Computed values

Calculations on a neutral Ti antisite on the Sn site (site 1 of 2) in TiSn₂PtSe₈ in P1, triclinic (24-atom host supercell) with HSE yield an electronic density of states near the Fermi level (within about 0.4 eV) of 0.168 states/eV per atom.
Calculations on a substitutional Cd impurity at the Mg site in Mg₂YPt₉ in P4/mmm, tetragonal (1 in every 4 substituted) with r2SCAN+SOC yield an electronic density of states near the Fermi level (within about 0.4 eV) of 0.755 states/eV per atom.
Calculations on a substitutional W impurity at the vanadium site in Zr₂TiVC₄ in R3m, rhombohedral (1 in every 4 substituted) with GGA-PBEsol yield an electronic density of states near the Fermi level (within about 0.4 eV) of 0.284 states/eV per atom.
Calculations on Au₃Cu₂ in R3̄m, rhombohedral with optB88-vdW yield an electronic density of states near the Fermi level (within about 0.4 eV) of 0.305 states/eV per atom.
With HSE, we obtain for S substituting for O (site 2 of 4) in Ba3ZrTa2O9 in P4/mmm (1 in 18) an electronic density of states near the Fermi level (within about 0.4 eV) of 0.153 states/eV per atom.
Calculations on a neutral Zr vacancy in HfZrN₂ in Pmmn, orthorhombic (32-atom host supercell) with GGA-PBEsol yield an electronic density of states near the Fermi level (within about 0.4 eV) of 0.270 states/eV per atom.
Calculations on a neutral Mn vacancy in MnIn₂SnO₆ in R3, rhombohedral (40-atom host supercell) with r²SCAN yield an electronic density of states near the Fermi level (within about 0.4 eV) of 0.114 states/eV per atom, a DOS spin polarization near EF of 99.73 %, a cell spin magnetic moment of 13 μB and a max. atomic spin moment ms of 4.013 μB.
With optB88-vdW, we obtain for TaWS₃Se in Pm, monoclinic an electronic density of states near the Fermi level (within about 0.4 eV) of 0.462 states/eV per atom.